Compound	System	Functional	Remark	Result
TaNi₂Ga on ZnTe(110)	-	r²SCAN with HSE06 band edges	this method failed its lab check	electron injection barrier 0.95 eV; hole injection barrier 1.00 eV
Hf on AlGaN₂(0001)	-	r²SCAN with HSE06 band edges	this method failed its lab check	electron injection barrier 1.23 eV; hole injection barrier 2.96 eV
Al(001)/Ge(001) interface with Ga on the Ge site	1.55×10¹⁴ atoms/cm²	DFT-r2SCAN	the reference site may not be converged; an idealized interface; this method failed its lab check	dopant segregation energy (interface minus Ge bulk) -0.52 eV
Pm-3m CoAl(110) on R-3m B13C2(01-12)	-	r²SCAN+rVV10	-	work of separation 3.68 J/m2; shortest interfacial contact distance 1.93 Å; contact potential difference -0.26 eV
film of Rh₂P(111) on BAs(111)B	-	r²SCAN+rVV10	this method failed a lab check: work of separation	work of separation 2.24 J/m2
Pm-3m LaPd3(100) on P-3m1 SrZn2P2(0001)	-	r²SCAN+rVV10	this method failed a lab check: work of separation	work of separation 2.12 J/m2
BaO(100)/Sb₂S₃(100) stack	-	r²SCAN+rVV10 with HSE06 band edges	-	ΔE_v (BaO relative to Sb₂S₃) 1.01 eV; ΔE_c (BaO relative to Sb₂S₃) 2.45 eV
MgB₂(10-10) contact on InGaAs₂(112) [zincblende (110)]	-	r²SCAN+rVV10 with HSE06 band edges	this method failed a lab check: a barrier's change between two metals on one substrate	electron injection barrier -0.01 eV; hole injection barrier 0.57 eV
TiAl₂ on SiGe(001)	-	DFT-r2SCAN	-	specific interface energy γ_i 0.94 J/m2
InGaZnO₄(11-20)/In₆WO₁₂(11-20) stack	-	r²SCAN+rVV10 with HSE06 band edges	-	ΔE_v (InGaZnO₄ relative to In₆WO₁₂) 0.40 eV; ΔE_c (InGaZnO₄ relative to In₆WO₁₂) -0.33 eV
Sc₂Si₂O₇(110)/Cr(110) interface	-	r²SCAN+rVV10	this method failed a lab check: a work of adhesion's change between two substrates	work of separation 1.49 J/m2; work of adhesion (limited to the metal's work of cohesion) 1.49 J/m2; Young–Dupré contact angle 122 °
R-3m Bi(01-12) on I-42m Zr3GeO8(103)	-	r²SCAN+rVV10	this method failed a lab check: work of separation	work of separation 0.50 J/m2